DFT results

1. W3FeB8 (space group P3m1): PBE formation energy from the elements -0.31 eV per atom
2. In3I2Br (space group P-6m2): LDA formation energy from the elements -0.72 eV per atom
3. YScO3 (space group R-3c): r²SCAN formation energy from the elements -3.77 eV per atom
4. HfMn (space group Pm-3m): MACE-MPA-0 (machine-learned potential) formation energy from the elements -0.18 eV per atom
5. TiCrC2 (space group Fd-3m): SevenNet-0 (machine-learned potential) formation energy from the elements -0.44 eV per atom
6. SnSiO4 (space group P21): PBE (remark: doubtful: it includes the strain energy of another functional's geometry) formation energy from the elements -2.04 eV per atom
7. Al2NP (space group R3m): PET-OMat-S+D3(BJ) (machine-learned potential) formation energy from the elements -0.72 eV per atom
8. Sr2TiSnO6 (space group P4/mbm): SevenNet-l3i5 (machine-learned potential) formation energy from the elements -2.68 eV per atom
9. ScB2N3 (space group P63/mmc): rev-vdW-DF2 formation energy from the elements 0.24 eV per atom
10. GdNi7Au2Ag2 (space group R-3m): PBE+U formation energy from the elements -0.07 eV per atom
11. Fe2RuGa (space group Fm-3m): SevenNet-l3i5 (machine-learned potential) formation energy from the elements -0.02 eV per atom
12. PbCdSSe (space group R3m): r²SCAN (remark: doubtful: it includes the strain energy of another functional's geometry) formation energy from the elements -0.67 eV per atom